Computed values

compound  space group  case  theory  remark  result
SiO2(101) surface (α-cristobalite) bearing 4.9 OH/nm² as single silanols  -  reaction O-MoCl4* + H2 → O-MoHCl3* + HCl (co-reactant's ligand exchange; following O-H* + MoCl5 → O-MoCl4* + HCl; the grafted Mo is bonded to one O of the surface), 1.63 nm² slab cell  transition-state theory on HSE06-D3(BJ)//r²SCAN+rVV10  r2SCAN+rVV10 missed its lab check on barriers  log10 of the reaction rate per free site in s⁻¹ from the gas at 1 Torr and 100 °C -9.5; log10 of the reaction rate per free site in s⁻¹ from the gas at 1 Torr and 200 °C -6.8; log10 of the reaction rate per free site in s⁻¹ from the gas at 1 Torr and 300 °C -5.0; log10 of the reaction rate per free site in s⁻¹ from the gas at 1 Torr and 400 °C -3.8
monoclinic As2Se3  No. 14  Mg at an interstitial site (Mg(i))  r²SCAN+rVV10 with HSE06 band edges  not converged with the cell's size; a lower state may be missing; a charge may not be stable  ε(+/0) − E_v 1.38 eV; E_c − ε(+/0) 0.62 eV
thermal atomic layer deposition of Al3Ti from TiBr4 followed by Al(CH3)3 on the Al-terminated Al3Ti(110) surface  -  doses: 10 Pa for 2 s then 100 Pa for 10 s, with 5 s purges  a mean-field microkinetic model on rev-vdW-DF2 (worse than guessing on published processes)  this model missed its lab check; saturation is unsure, as dense layers rebuild the surface; no growth of Al3Ti, with solid C favoured; that may be false, as this functional puts deposition too far uphill; not yet steady  net Al GPC at 300 °C 0.00 atoms/nm²; net Ti GPC at 300 °C 0.00 atoms/nm²
In-site Al near the a-Al2O3/a-In3GaZn2O8 interface  -  in the amorphous In3GaZn2O8, 2.3 Å away from interface 1  DFT-HSE06  one site in one model; this method missed its lab check  E_t − E_v (+2/0), a-In3GaZn2O8 1.02 eV
gas-phase dissociative electron attachment e⁻ + V(NMe2)4 → V(NMe2)3⁻ + NMe2  -  -  r²SCAN-D4//ωB97X-D3(BJ)  not checked against measurements  minimum energy thermochemically required for the reaction at 0 K 2.64 eV
wurtzite GaN alloyed with Zn at 8.33% of the metal sites and O at 8.33% of the non-metal sites  -  zero stress, one Ga44Zn4N44O4 special quasirandom structure (SQS), single-domain  DFT-r2SCAN  not checked against measurements  e33 0.75 C/m²; e31 -0.41 C/m²; e15 -0.29 C/m²; thin-film piezoelectric stress constant e31,f (clamped) -0.60 C/m²
non-crystalline In–Ga–Zn oxide with [In]:[Ga]:[Zn] = 3:1:1  -  Ga atom (bonded to 5 O; 3.41 Å from the defect) at interstitial H (charge -1; as H on metal; nearest metals Zn at 1.7 Å, In at 1.9 Å, In at 3.0 Å, In at 3.3 Å and Ga at 3.4 Å)  DFT-r2SCAN  such values missed their lab check; a learned potential made the glass; usually not the lowest form at this charge; the sign means little, as η is near 1  ⁷¹Ga quadrupole coupling C_Q (eQV_zz/h) -13.8 MHz; asymmetry parameter η of the electric field gradient tensor 0.91
pristine Cu(111) compared to a-HfO2 with a surface OH density of 6.7 per nm²  -  initial uptake of isopropoxodimethylaluminium with no inhibitor, precursor pressure at the surface 10 Pa  transition-state theory on optB88-vdW//r²SCAN+rVV10 (no better than guessing on published processes)  r2SCAN+rVV10 missed its lab check on sticking probabilities; first steps on ideal surfaces, not a film's selectivity; one patch of a glass that a learned potential made; this approach missed its lab check on selectivity; uptake on Cu(111) may be too high; uptake on HfO2 may be too high  log10(R_Cu(111)/R_HfO2) for uptake at 150 °C -0.1; log10(R_Cu(111)/R_HfO2) for uptake at 250 °C -0.6
(10-10) slab in vacuum with 6 cation layers cleaved from bulk wurtzite ZnO (space group P6_3mc)  -  2×1 in-plane supercell, unpassivated  r²SCAN+rVV10  not checked against measurements; the k-mesh can miss a band edge  mean electron affinity χ of the two faces, referenced to the bulk conduction band minimum 5.06 eV
non-crystalline In–Ga–Zn oxide with [In]:[Ga]:[Zn] = 4:1:1  -  O atom (bonded to 3 In and 1 Ga; to 2 In, 1 Ga and 1 Zn without the defect; 3.82 Å from the defect) at an O vacancy (charge 0; the missing O was bonded to 2 In and 1 Ga; nearest metals In at 1.6 Å, In at 1.8 Å, Ga at 2.8 Å, In at 3.2 Å and In at 3.9 Å)  HSE06 on r²SCAN geometries  such values missed their lab check; a learned potential made the glass; includes a lasting rearrangement of the glass  ¹⁷O quadrupolar coupling constant C_Q 2.67 MHz
Al/Co-terminated CoAl(110) with one Co atom 0.2 Å below the surface replaced by In  -  optimized geometry has In off its nominal site  rev-vdW-DF2  this method missed its lab check on pure metals  substitutional formation energy E_f (μ_In from gaseous InH3 minus 3/2 H2, μ_Co from ferromagnetic solid Co) -2.19 eV; segregation energy relative to the equivalent site 4.1 Å below the surface (negative if this site is favored) -3.69 eV
Al0.75Sc0.25N:Y (16.7 cat%), layered hexagonal structure with the layers fixed flat  -  Al28Sc12Y8N48 SQS supercell, one configuration, coherent with wurtzite (0001) at +1% biaxial strain  DFT (LDA)  the same calculation in HSE06 missed its lab check  calculated energy band gap (counting any defect levels) 1.16 eV